Computed values

crystal; symmetry; functional; result
MgAl2Se2S2; R-3m; r²SCAN+rVV10; "computed layer band gap 2.92 eV; computed layer least direct gap 3.04 eV"
GdSbI6; C2; HSE; computed layer band gap 3.40 eV
CoSb2O3Br2; P-1; HSE; computed layer band gap 3.62 eV
SrNi2Te3O8Cl2; P2_1/c; HSE; computed layer band gap 4.49 eV
MgAl2H8; P-3m1; r²SCAN+rVV10; "computed layer band gap 5.40 eV; computed layer least direct gap 5.45 eV"
RhS2O6F2; P-1; HSE; computed layer band gap 3.45 eV
ZrNI; R-3m; HSE; computed layer band gap 1.53 eV
GeTa2Te4; P2_1/c; r²SCAN+rVV10; "computed layer band gap 0.43 eV; computed layer least direct gap 0.52 eV; computed layer band gap with spin-orbit coupling 0.37 eV"